{"compound": "TiF3(OH)2²⁻ (aq)", "system": "trigonal bipyramidal, doublet", "method": "ωB97M-V/SMD//B3LYP-D4 with no outer waters", "smallest Wiberg bond order among the Ti–F bonds": 0.42, "max. WBI(Ti–F)": 0.59, "Ti–OH Wiberg bond index": 0.64}